* AcSb [Fm-3m]: DFT (r2SCAN) enthalpy of formation -1.5 eV atom⁻¹
* cubic Mg₃Rh₄Al [Im3̄m, cubic]: DFT (r2SCAN) enthalpy of formation -0.7 eV atom⁻¹
* Ba3Hf2O7 [I4/mmm]: DFT (r2SCAN) enthalpy of formation -3.5 eV atom⁻¹
* cubic AlHf₃N₄ [Pm3̄m, cubic]: DFT (r2SCAN) enthalpy of formation -1.5 eV atom⁻¹
* triclinic barium divanadate [P1̄, triclinic]: r2SCANh enthalpy of formation -3.1 eV atom⁻¹
* orthorhombic CuAlSnS₄ [Imma, orthorhombic]: r2SCAN+rVV10 enthalpy of formation -0.8 eV atom⁻¹
* hexagonal yttrium oxide sulfide [P3̄m1, trigonal]: r2SCAN0 enthalpy of formation -3.6 eV atom⁻¹
* monoclinic AlICl₂ [C2/m, monoclinic]: r2SCAN+rVV10 enthalpy of formation -1.4 eV atom⁻¹
* monoclinic Cu₂Al₂SeS₃ [C2, monoclinic]: r2SCANh enthalpy of formation -1.0 eV atom⁻¹
* rhombohedral Zr₃N₂ [R3̄c, rhombohedral]: DFT (r2SCAN) enthalpy of formation -1.6 eV atom⁻¹
* scheelite-type thorium orthogermanate: hybrid DFT (HSE06) enthalpy of formation -2.9 eV atom⁻¹
* hexagonal HfTa₂AlC₂ [P6₃/mmc, hexagonal]: DFT (r2SCAN) enthalpy of formation -0.8 eV atom⁻¹
* tetragonal BeZnSi₂As₄ [I4̄, tetragonal]: DFT (r2SCAN) enthalpy of formation -0.3 eV atom⁻¹
* rhombohedral Rh₂Pd₃ [R3̄m, rhombohedral]: DFT (PBEsol) enthalpy of formation 0.0 eV atom⁻¹
* orthorhombic LaY₂TaO₇ [Cmcm, orthorhombic]: r2SCAN+rVV10 enthalpy of formation -3.8 eV atom⁻¹
* La2ZnO4 [P42/ncm]: DFT (r2SCAN) enthalpy of formation -3.0 eV atom⁻¹
* tetragonal VNi [P4/mmm, tetragonal]: DFT (r2SCAN) enthalpy of formation -0.2 eV atom⁻¹
* orthorhombic BaAg₂SiS₄ [I222, orthorhombic]: r2SCAN+rVV10 enthalpy of formation -1.1 eV atom⁻¹
* BiGaSe3 [P21/m]: r2SCAN+rVV10 enthalpy of formation -0.5 eV atom⁻¹
* monoclinic Cs₂Cr₃Te₆ [C2/m, monoclinic]: DFT (r2SCAN) enthalpy of formation -0.7 eV atom⁻¹
* rhombohedral InZr₄S₈ [R3̄m, rhombohedral]: DFT (r2SCAN) enthalpy of formation -1.7 eV atom⁻¹
* orthorhombic Cr₃AlB₄ [Pmmm, orthorhombic]: DFT (r2SCAN) enthalpy of formation -0.4 eV atom⁻¹
* Ba11(CN2)2N6 [P42/mnm]: DFT (r2SCAN) enthalpy of formation -0.7 eV atom⁻¹
* orthorhombic Sc₃Ge₄ [Cmcm, orthorhombic]: DFT (PBEsol) enthalpy of formation -0.8 eV atom⁻¹
* monoclinic Y₅TeSe₄ [C2/m, monoclinic]: r2SCAN+rVV10 enthalpy of formation -1.9 eV atom⁻¹
* triclinic LiLa₅Si₄ON₁₀ [P1, triclinic]: DFT (r2SCAN) enthalpy of formation -1.7 eV atom⁻¹
* monoclinic Ca₂Pt₂Ge [C2/c, monoclinic]: DFT (r2SCAN) enthalpy of formation -1.0 eV atom⁻¹
* chalcopyrite GaAlAs2 [I-42d]: DFT (r2SCAN) enthalpy of formation -0.5 eV atom⁻¹
* tetragonal PtSnO₄ [I4₁md, tetragonal]: DFT (r2SCAN) enthalpy of formation -1.2 eV atom⁻¹
* β-MoB2 [R-3m]: r2SCAN+rVV10 enthalpy of formation -0.5 eV atom⁻¹ [observed: MoB2 (hexagonal, P6/mmm): formation enthalpy = -96.2 kJ/mol (298 K)]
* Sc3MgN [Pm-3m]: DFT (r2SCAN) enthalpy of formation -0.9 eV atom⁻¹
* rhombohedral Zr₂Mo₂C₃ [R3̄m, rhombohedral]: DFT (r2SCAN) enthalpy of formation -0.6 eV atom⁻¹